First-principles data

BaCa3Be2N4 [Amm2] was studied in DFT-HSE06, where its average nearest-neighbor distance around Ca (CN = 5) equals 2.606 Å.